Simulation summary

PBE run on In2Bi in P63/mmc, No. 194, neutral Bi vacancy (V_Bi), 36-atom cell finished: D(E) averaged from about 0.4 eV below to about 0.4 eV above EF = 0.459 states/eV per atom